formula	case	theory	remark	result
atomic H (one atom) on free-standing graphene with a single-ring hexavacancy lined by 6 N atoms in place of its rim carbons	-	r2SCAN+rVV10	not checked against measurements; roughly relaxed, and needn't be a minimum or a saddle	energy relative to the free atom (held at the neck of the widest channel) -0.04 eV
aqueous cleavage of the Sn-O bond of Sn(CH3)(OH)2-OSn(OH)2CH3 (a cluster model of a tin-oxo resist) by F⁻	plus 3 explicit H2O, etchant conc. 1 M, route beginning with attachment of the incoming group to the metal	ωB97M-V/C-PCM//B3LYP-D4	this method missed its lab check; the metal has fewer neighbors than in many solids, so may react far more easily than its film; the metal may hold too few waters; ωB97M-V's barriers on metals are below measured ones; forms with a further bridge, which can be much lower, were left out	effective activation Gibbs energy at 25 °C (maximum rise above the lowest preceding minimum, reactants included) 42.2 kJ mol⁻¹; log10 of the per-bond transition state theory rate in s⁻¹ at 25 °C in 1 M etchant 5.4